compound  symmetry  theory  O₂ mass uptake (step 1) [%]
Se₄S₅  C2  r2SCAN+rVV10  33.6
SnBiTlS₄  Pmma  r2SCAN  4.8
Cu6Zn3As4S12  R3  r2SCAN  0.6
NiCs₂Se₄  C2/m  r2SCAN+rVV10  1.2
HgSeS₂  C2/c  r2SCAN  9.3
CdAs₂P₂  P2₁/c  r2SCAN  11.5
IrPS  P2₁3  r2SCAN+rVV10  15.7
CsSbTe₃  P2₁/c  r2SCAN+rVV10  1.3
AuCsSe₃  C2/c  r2SCAN+rVV10  5.6
Rb₂AsTe₃  P1̄  r2SCAN+rVV10  4.1
PtAuSe3  C2/m  r2SCAN+rVV10  5.1
Rb₃AsTe₃  P1̄  r2SCAN+rVV10  4.5